K4 O10 P2 U1 (space group P4_2/nmc); r²SCAN; G: 26.7 GPa; Young's modulus E: 68.8 GPa; Poisson's ratio: 0.29; density: 3.63 g cm⁻³; bulk modulus (K): 51.6 GPa; AU: 1.3
P1 S4 Sc4 (space group I4/m); r²SCAN; G: 55.1 GPa; Young's modulus E: 134 GPa; Poisson's ratio: 0.22; density: 3.15 g cm⁻³; bulk modulus (K): 79.4 GPa; AU: 0.36
Cu4 Ga1 Y1 (space group Cmmm); r²SCAN; G: 54.2 GPa; Young's modulus E: 141 GPa; Poisson's ratio: 0.30; density: 7.63 g cm⁻³; bulk modulus (K): 120 GPa; AU: 0.05
ZrCo4Si2 (space group P42/mnm); r²SCAN; G: 69.1 GPa; Young's modulus E: 184 GPa; Poisson's ratio: 0.33; density: 7.19 g cm⁻³; bulk modulus (K): 178 GPa; AU: 2.3